DFT results

1. single Ir atom adsorbed on Cu(100), before reaction with the surface: DFT-PBEsol (remark: the same calculation in r2SCAN+rVV10 missed its lab check) energy required to remove the adatom from the surface to vacuum as a free atom 5.74 eV
2. amorphous oxide with a metal composition of In:Ga:Zn = 2:3:1, Zn atom (bonded to 5 O at 1.97 to 2.22 Å), defect-free quenched configuration #1: r2SCAN with semicore states (remark: such values missed their lab check; a learned potential made the glass) nuclear quadrupole coupling constant C_Q of ⁶⁷Zn -17.8 MHz
3. surface-bound IrH(PF₃) on IrSi (011) in the b < a < c axis setting, Si-terminated: RPBE//rev-vdW-DF2 (remark: the same calculation in rev-vdW-DF2 missed its lab check) reaction energy to form it from solid iridium and gaseous HF, PH₃ and H₂ -2.26 eV
4. a-Ta₂O₅ with a surface OH coverage of 4.7 per nm², reaction [C5H13O2Si]* + Ru(tmm)(CO)3 → [C5H13O2Si]Ru(tmm)(CO)2* + CO (Ru(tmm)(CO)3 = tricarbonyl(trimethylenemethane)ruthenium) at a full inhibitor layer of trimethoxy(propyl)silane (bound by Si(nPr)(OMe)3 + H* → SiC5H13O2* + CH4O; 1.6 per nm²), cell footprint 1.27 nm²: r2SCAN+rVV10 (remark: an unconfirmed saddle; one patch of a glass that a learned potential made; the slab has a lower form) transition-state Bader charge of the reacting O atom -1.39 e, transition-state Bader charge of the reacting Ru atom 0.86 e, transition-state Bader charge of the reacting C atom 1.14 e
5. N-for-O substitution in the TiN(001)/a-Al₂O₃/TiN(001) stack (excess O: 5.2 nm⁻²), 1.9 angstrom from the electrode's outer atomic plane at interface no. 1, bonding partners 2 Al and 1 Ti, 8.6×10¹³ per square centimetre: LAK (remark: one site in one model; only its sign was checked against measurements) change in n-type Schottky barrier height, ΔSBH_n (positive with rising EWF) 0.04 eV
6. atomic F adsorbed on amorphous Si2N2O with 1.7 NH2, 3.4 OH and 3.4 NH per nm², adsorbate loading of 0.85 per nm²: r2SCAN+rVV10 (remark: not checked against measurements; one small patch, and a learned potential made the glass; the surface is metastable, as it has a lower form; a bond of the surface opens) adsorbate binding energy Eb (more negative = stronger binding) -3.57 eV, Ead referenced to 0.5 F₂ -2.70 eV
7. aqueous [In(C2H8N2)2(H2O)2]³⁺, octahedral, singlet, ligand bound by 4 amine N; ligand, in any protonation state: ethylenediamine: ωB97M-V/SMD//B3LYP-D4 with no outer waters IAO partial charge of In 1.55 e, mean intrinsic atomic orbital charge per ethylenediamine ligand 0.55 e, average IAO charge per water ligand 0.17 e, most positive H atomic charge (IAO) 0.439 e
8. atomic Cl adsorbed on Ru(0001), with a quarter layer of O in hcp hollows (2×2), adsorbate loading of 0.99 per nm²: vdW-DF2 shortest bond from adsorbate Cl to surface Ru 2.61 angstrom
9. Ru substituting for Al at the Σ5 (310)[001] symmetric tilt grain boundary in CsCl-type RuAl, one antisite atom per 0.84 nm²: RPBE (remark: not checked against measurements) Rice-Wang strengthening energy per antisite atom (positive = strengthening, negative = embrittling), antisite atom at its most stable site on either fracture surface 0.69 eV
10. diamond (carbon), substitutional vanadium atom, charge state +1, off-center V, free-carrier scattering neglected, defect concentration 1×10²⁰ cm⁻³: PBEsol (partly with r2SCAN force constants) + T-matrix and Boltzmann transport (remark: the same calculation in r2SCAN missed its lab check on dopants that give free carriers; from a small supercell, whose images affect the defect strongly) average phonon-defect scattering rate at 4 THz 0.97 ns⁻¹, average phonon-defect scattering rate at 6 THz 8.1 ns⁻¹, average phonon-defect scattering rate at 8 THz 110 ns⁻¹, average phonon-defect scattering rate at 12 THz 150 ns⁻¹, average phonon-defect scattering rate at 16 THz 150 ns⁻¹, average phonon-defect scattering rate at 24 THz 140 ns⁻¹
11. Si–O bond cleavage in SiF₃-OSiH₃ (a cluster model of SiO₂) by NH₂O⁻ in aqueous solution, 3 additional explicit water molecules, 1 M etchant, associative mechanism: r2SCAN-D4/SMD//B3LYP-D4 (remark: this method missed its lab check) Gibbs free energy barrier at 25 °C (largest rise from the reactants or any preceding minimum) 52.9 kJ mol⁻¹, common logarithm of the transition-state theory (TST) rate per bond per second in 1 molar etchant at 25 °C 3.5
12. reaction TaBr5(g) + 7/3 [AlI3]2(g) + 7 H2(g) → Al3Ta(s) + 5/3 AlBr3(g) + 14 HI(g): ωB97M(2) with measured sublimation enthalpies and rev-vdW-DF2's formation energy of the solid (remark: the same calculation in ωB97M-V missed its lab check) enthalpy change of the reaction at 298 K 13.16 eV
13. *CCN → *C2 + *N on t-MoSi₂(112) (tetragonal phase, Si-terminated): r2SCAN+rVV10//rev-vdW-DF2 (remark: the same calculation in rev-vdW-DF2 missed its lab check; a much lower path may exist) Ea from the adsorbed reactant 1.86 eV
14. amorphous HfO₂ (6.7 F nm⁻²), reaction Hf* + 4 F* + 2 Al(CH3)3(g) → Hf vacancy + HfF2(CH3)2(g) + 2 AlF(CH3)2(g) at a top Hf atom (originally bonded to 5 F and 1 O), simulation cell with a 1.19 nm² cross-section parallel to the surface: rev-vdW-DF2//r2SCAN+rVV10 (remark: r2SCAN+rVV10 missed its lab check on which materials etch; one patch of a glass that a learned potential made; the surface is metastable, as it has a lower form) overall ΔE per removed atom 3.77 eV
15. stack of nitrided SiO2 on the polar faces of 4H-SiC, interface 1, the Si face, (0001), of 4H-SiC against nitrided SiO2: HISS (remark: one small model of the interface; the same calculation in HSE06 missed its lab check) valence band offset (VBM of 4H-SiC less that of amorphous SiO2) 2.94 eV, conduction band offset (CBM of amorphous SiO2 less that of 4H-SiC) 1.93 eV
16. hexagonal wurtzite Al₀.₇₅Y₀.₂₅N(0001) slab between the N-terminated (111) surfaces of two NbN electrodes shorted together, 8 cation layers thick, ordered alloy with minority cations in zigzag chains, rock-salt NbN strained to match the film, abrupt interfaces, single domain: PBEsol on r2SCAN+rVV10 geometries (remark: not checked against measurements; the electrode is strained by up to 7.4%; an electrode reconstructed) out-of-plane electric field in the film (negative when opposite to the polarization) -1.6 MV/cm